Computed values

[r2SCAN+rVV10] Au2SO4 (space group Fddd), sheet, 1 layer: conduction band minimum below the vacuum level = 3.9 eV